First-principles data

| crystal | space group | case | method | result |
|---|---|---|---|---|
| ordered W0.5Mo0.5S2 | - | isolated sheet, +0.75% biaxial strain in its plane | PBEsol | electron affinity 4.15 eV |
| WSTe | P-3m1 | -2.25% biaxial strain in the (0001) plane, other dimensions held | PBE+D3(BJ) | mean distance to the nearest neighbour 2.508 Å; shortest distance from W to its first shell of neighbours 2.409 Å; longest distance from W to its first shell of neighbours 2.706 Å |
| Ti2IrRuSi4 | Pm | - | PET-OMat-S (machine-learned potential) | shear modulus (Hill average) 50.36 GPa; Young's modulus (Hill average) 137.6 GPa |
| Zn2HfSnO6 | R3 | +1.6% biaxial strain in the (11-20) plane | MACE-MPA-0 (machine-learned potential) | energy relative to the unstrained cell 4.641 meV/atom; mean in-plane stress, positive in tension 3.906 GPa |